Calculated properties

P21/c Hf₀.₅Zr₀.₅O₂ with 3.12% of the cations replaced by Ca, charge-balanced by O vacancies at 1.56% site concentration (clamped to the polar phase's (001) plane at 0% biaxial strain, in its own lowest orientation, one quasi-random Zr16Hf15CaO63 cell) was studied in PBEsol (remark: not checked against measurements), where its energy difference from the polar Pca2_1 film, E − E_film(Pca2_1) equals -42.6 meV per formula unit.
Within r²SCAN, ZrO₂:Ba (Pca2₁, 3.12% cation-site substitution, 1.56% of O sites vacant for charge balance) (clamped to the polar phase's (001) plane at -2% biaxial strain, in its own lowest orientation, one quasi-random Zr31BaO63 cell) (remark: not checked against measurements) is found to have an energy difference from the polar Pca2_1 film, E − E_film(Pca2_1) of -21.0 meV per formula unit.
Within LDA, polar o-ZrO₂ with 6.25% of the cations replaced by Ge (clamped to the polar phase's (001) plane at +1% biaxial strain, in its own lowest orientation, one quasi-random Zr30Ge2O64 cell) (remark: not checked against measurements) is found to have an energy difference from the polar Pca2_1 film, E − E_film(Pca2_1) of -3.8 meV per formula unit.
Within r²SCAN, Y-doped antipolar orthorhombic Pbca ZrO₂ with 6.25% Y on the cation sites and 1.56% charge-compensating O vacancies on the O sites (clamped to the polar phase's (111) plane at +1% biaxial strain, in its own lowest orientation, one quasi-random Zr30Y2O63 cell) (remark: not checked against measurements) is found to have an energy difference from the polar Pca2_1 film, E − E_film(Pca2_1) of -3.0 meV per formula unit.
Within r²SCAN, tetragonal (P42/nmc) Hf₀.₅Zr₀.₅O₂:Sc with Sc at a cation-site fraction of 6.25% and compensating V_O at an O-site fraction of 1.56% (clamped to the polar phase's (001) plane at 0% biaxial strain, in its own lowest orientation, one quasi-random Hf15Zr15Sc2O63 cell) (remark: the same calculation in r2SCAN+rVV10 missed its lab check) is found to have an energy difference from the polar Pca2_1 film, E − E_film(Pca2_1) of 43.3 meV per formula unit.
Within r²SCAN, monoclinic (P21/c) HfO2 (clamped to the polar phase's (011) plane at -1% biaxial strain, in its own lowest orientation) (remark: not checked against measurements) is found to have an energy difference from the polar Pca2_1 film, E − E_film(Pca2_1) of -4.7 meV per formula unit.
Within r2SCAN+rVV10, HfO₂:Ba (Pca2₁, 3.12% cation-site substitution, 1.56% of O sites vacant for charge balance) (clamped to the polar phase's (001) plane at -3% biaxial strain, in its own lowest orientation, one quasi-random Hf31BaO63 cell) (remark: not checked against measurements) is found to have an energy difference from the polar Pca2_1 film, E − E_film(Pca2_1) of -62.9 meV per formula unit.
Within LDA, tetragonal P42/nmc ZrO₂ (clamped to the polar phase's (111) plane at -3% biaxial strain, in its own lowest orientation) (remark: the same calculation in r2SCAN+rVV10 missed its lab check; the tetragonal cell is distorted, and is tetragonal only on average) is found to have an energy difference from the polar Pca2_1 film, E − E_film(Pca2_1) of -35.5 meV per formula unit.
P21/c HfO₂ with 3.12% of the cations replaced by Mg, charge-balanced by O vacancies at 1.56% site concentration (clamped to the polar phase's (001) plane at -3% biaxial strain, in its own lowest orientation, one quasi-random Hf31MgO63 cell) was studied in r2SCAN+rVV10 (remark: not checked against measurements), where its energy difference from the polar Pca2_1 film, E − E_film(Pca2_1) equals -34.7 meV per formula unit.
Within r²SCAN, Ga-doped antipolar orthorhombic Pbca Hf₀.₅Zr₀.₅O₂ with 6.25% Ga on the cation sites and 1.56% charge-compensating O vacancies on the O sites (clamped to the polar phase's (001) plane at -1% biaxial strain, in its own lowest orientation, one quasi-random Hf15Zr15Ga2O63 cell) (remark: not checked against measurements) is found to have an energy difference from the polar Pca2_1 film, E − E_film(Pca2_1) of -5.6 meV per formula unit.
Mg-doped antipolar orthorhombic Pbca ZrO₂ with 3.12% Mg on the cation sites and 1.56% charge-compensating O vacancies on the O sites (clamped to the polar phase's (111) plane at 0% biaxial strain, in its own lowest orientation, one quasi-random Zr31MgO63 cell) was studied in r²SCAN (remark: not checked against measurements), where its energy difference from the polar Pca2_1 film, E − E_film(Pca2_1) equals -5.5 meV per formula unit.
Within PBEsol, Al-doped antipolar orthorhombic Pbca HfO₂ with 6.25% Al on the cation sites and 1.56% charge-compensating O vacancies on the O sites (clamped to the polar phase's (001) plane at 0% biaxial strain, in its own lowest orientation, one quasi-random Hf30Al2O63 cell) (remark: not checked against measurements) is found to have an energy difference from the polar Pca2_1 film, E − E_film(Pca2_1) of 0.6 meV per formula unit.